DFT results

formula, system, theory, remark, "log10 θ_mol,eq (fractional, non-reactive) at 400 °C"
amorphous HfO2 with 6.7 OH per 100 Å² of surface, "MoCl5 adsorbed on a full inhibitor layer of butanethiol (bound by BuSH + OH* → C4H9S* + H2O; 3.3 per nm²), at a gas pressure of 10 Pa, in a 1.19 nm² simulation cell", transition-state theory on optB88-vdW//r2SCAN+rVV10, not checked against measurements; one patch of a glass that a learned potential made; with estimated vibrations, -3.0